Q: What does HISS give for K2 O4 Se1 (I4/mmm, No. 139) (in the K2TeO4 lattice)?
A: The calculated band gap is 2.1 eV.

Q: What does HISS give for Co1 Ir3 Pt8 (C2/m, No. 12) (remark: doubtful)?
A: The energy of mixing from IrPt2 and CoPt2 in the Immm structure is -90.38 meV/atom.

Q: What does vdW-DF3-opt2 give for NiPt (Pm-3m)?
A: The volume is 13 Å³/atom.

Task: estimate the LDA result for Mg1 Pd1 Sc1 Zn1 (Imm2, No. 44).
Answer: density of states within about 0.4 eV of the Fermi level 0.602 states/eV per atom

Task: estimate the MACE-MPA-0 (machine-learned potential) result for Al1 Ga3 P1 Sb3 (R3m, No. 160).
Answer: volume 27 Å³/atom

Task: estimate the PBEsol result for O8 Si2 Ti1 Zr1 (Imm2, No. 44).
Answer: volume 10 Å³/atom

Task: estimate the SevenNet-0 (machine-learned potential) result for full-Heusler Co2FeAl (remark: without LO-TO splitting).
Answer: highest zone-center phonon 312 cm-1

Q: What does PBEsol give for S2 Se1 Y2 (C2/m, No. 12)?
A: The mean electronic relative permittivity is 6.742 and the long-wavelength refractive index (mean over directions) is 2.596.

Q: What does PET-OMAD-S (machine-learned potential) give for Sc2TiN3 (Immm) (on the lattice of Sc2ZrN3)?
A: The lowest optical phonon at the zone centre (negative if imaginary) is 163.1 cm⁻¹.

Q: What does r²SCAN give for Cu1 Hg1 (R-3m, No. 166)?
A: The lattice constant a is 4.503 Å, the lattice constant c is 5.517 Å, the density is 13.59 g/cm³, the mean distance to the nearest neighbour is 2.757 Å and the mean distance from Hg to its 8 nearest neighbours is 2.758 Å.

Q: What does PBEsol give for ordered Si0.5Ge0.5 (R3, No. 146)?
A: The volume is 19 Å³/atom.

Task: estimate the PBEsol result for Ca1 Hf1 Na2 Te4 (P2/m, No. 10) (at p = 8 GPa).
Answer: calculated band gap 0.0 eV

Q: What does PBEsol give for Br4 Cl2 In1 Rb1 Sn1 (C2, No. 5)?
A: The volume is 36 Å³/atom.

Task: estimate the HSE06 result for Au2 Pt1 (C2/m, No. 12) (ε_[100] = -1.2%, uniaxial) (remark: doubtful).
Answer: energy relative to the unstrained cell 0.296 meV/atom

Task: estimate the PBEsol result for Mg6RhAg (I4/mmm).
Answer: bulk modulus 54 GPa

Q: What does r2SCAN+SOC give for Ca2MgAsSb (Cmc21) (at 6 GPa)?
A: The calculated smallest direct gap is 1.164 eV.